Mg3ZnO4 (P-43m), at 16 GPa; GLLB-SC; computed direct band gap 6.146 eV
InAl₃As₄ (Amm2); PBEsol; computed direct band gap 1.115 eV